According to PBEsol on r²SCAN+rVV10 geometries, a wurtzite Al$_{0.67}$Sc$_{0.33}$N(0001) film sandwiched between two Al(111) electrodes under short-circuit boundary conditions (8 cation planes thick, ordered alloy with zigzag chains of the rarer cation, fcc Al strained to fit the film, abrupt single-domain model, with 2/3 N added for each outermost cation at its top interface, polarized away from the top interface) (remark: not checked against measurements; an electrode reconstructed) has an out-of-plane electric field in the film (negative if it opposes the polarization) of 0.4 MV/cm.
According to LDA on r²SCAN+rVV10 geometries, ferroelectric orthorhombic (Pca2_1) HfO$_{2}$(001) sandwiched between CoAl(110) electrodes under short-circuit conditions (sharp-interface monodomain model, 8 cation planes, CoAl (CsCl prototype) strained to the film's in-plane cell, cubic fluorite reference for P) (remark: not checked against measurements; the electrode is strained by up to 7.3%) has an out-of-plane electric field in the film (negative if it opposes the polarization) of 4.8 MV/cm.
At the r²SCAN+rVV10 level, a ferroelectric Pca2_1 HfO$_{2}$(001) film sandwiched between Mo(110) electrodes under short-circuit conditions (body-centred cubic Mo strained onto a film of 8 cation planes, atomically abrupt contacts, single-domain state, zero of polarisation at cubic fluorite) (remark: not checked against measurements) shows an out-of-plane electric field in the film (negative if it opposes the polarization) of 1.3 MV/cm.
According to r²SCAN+rVV10, a tetragonal P4mm KNbO$_{3}$(001) slab between two Co-terminated CoAl(001) contacts held at the same potential (17-cation-layer film, NbO$_{2}$ termination, CsCl-structured CoAl strained to the film lattice, abrupt monodomain model) (remark: not checked against measurements; sensitive to the k-mesh; carriers spilled into the film in r2SCAN+rVV10, so barriers and fields reflect a pinned band edge, not the interface) has an out-of-plane electric field in the film (negative if it opposes the polarization) of -2.6 MV/cm.
At the RPBE on r²SCAN+rVV10 geometries level, a shorted capacitor of tetragonal (P42/nmc) HfO2 (100) between Ti-ended TiN(111) electrodes (8 cation planes thick, clamped to the polar phase's lattice, pseudocubic indices, fourfold axis in the plane along the polar phase's long axis, rock-salt TiN strained to fit the film, abrupt single-domain model) (remark: not checked against measurements) shows an out-of-plane electric field in the film (magnitude) of 0.0 MV/cm.
According to RPBE on r²SCAN+rVV10 geometries, a ferroelectric Pca2_1 Hf$_{0.5}$Zr$_{0.5}$O$_{2}$(001) film sandwiched between Mo(110) electrodes under short-circuit conditions (8 cation planes, ordered cation sublattice, film's in-plane lattice imposed on bcc Mo, abrupt monodomain model, top interface with Al on all outermost cation sites and a deficit of 1/2 O per such site, P (from cubic fluorite) pointing toward the bottom interface) (remark: not checked against measurements) has an out-of-plane electric field in the film (negative if it opposes the polarization) of -6.9 MV/cm.
At the LDA on r²SCAN+rVV10 geometries level, tetragonal (P4mm) PbTiO$_{3}$(001) sandwiched between short-circuited Al(001) electrodes (17 cation planes thick, ending in TiO2, fcc Al strained to fit the film, abrupt single-domain model) (remark: not checked against measurements; sensitive to the k-mesh; carriers spilled into the film in r2SCAN+rVV10, so barriers and fields reflect a pinned band edge, not the interface) shows an out-of-plane electric field in the film (negative if it opposes the polarization) of -0.6 MV/cm.
According to PBEsol on r²SCAN+rVV10 geometries, a metal-ferroelectric-metal stack of (001)-oriented Pca2_1 Hf$_{0.5}$Zr$_{0.5}$O$_{2}$ and Si-terminated CoSi$_{2}$(001) at zero bias (12 cation planes across the film, ordered alloy configuration, misfit taken up by straining the fluorite-type CoSi$_{2}$, abrupt single-domain approximation, P measured from cubic fluorite) (remark: not checked against measurements; the electrode is strained by up to 5.1%) has an out-of-plane electric field in the film (negative if it opposes the polarization) of 0.0 MV/cm.
According to RPBE on r²SCAN+rVV10 geometries, a ferroelectric Pca2_1 Hf$_{0.5}$Zr$_{0.5}$O$_{2}$(001) film sandwiched between Rh(110) electrodes under short-circuit conditions (thickness = 8 cation planes, ordered alloy configuration, misfit strain applied to the fcc Rh electrodes, abrupt interfaces and a single domain assumed, polarization w.r.t. nonpolar cubic fluorite) (remark: not checked against measurements) has an out-of-plane electric field in the film (negative if it opposes the polarization) of 0.6 MV/cm.
According to r²SCAN+rVV10, a ferroelectric Pca2_1 ZrO$_{2}$(001) film sandwiched between Mo(110) electrodes under short-circuit conditions (body-centred cubic Mo strained onto a film of 6 cation planes, atomically abrupt contacts, single-domain state, zero of polarisation at cubic fluorite) (remark: not checked against measurements; the film is so thin that its interfaces distort its middle) has an out-of-plane electric field in the film (negative if it opposes the polarization) of -0.9 MV/cm.
According to PBEsol on r²SCAN+rVV10 geometries, a shorted capacitor of polar (Pca21) HfO2 (001) between Si-ended MoSi2(001) electrodes (8 cation planes thick, tetragonal MoSi2 strained to fit the film, abrupt single-domain model, polarization counted from cubic fluorite) (remark: not checked against measurements) has an out-of-plane electric field in the film (negative if it opposes the polarization) of 3.6 MV/cm.
At the PBEsol on r²SCAN+rVV10 geometries level, the TiB$_{2}$(0001)/w-GaN(0001)/TiB$_{2}$(0001) junction in short circuit with Ti termination of both electrodes (8 cation layers, AlB$_{2}$-type TiB$_{2}$ pseudomorphic to the film, single ferroelectric domain, abrupt junctions) (remark: not checked against measurements; the electrode is strained by up to 5.2%; carriers spilled into the film in r2SCAN+rVV10, so barriers and fields reflect a pinned band edge, not the interface) shows an out-of-plane electric field in the film (negative if it opposes the polarization) of 4.7 MV/cm.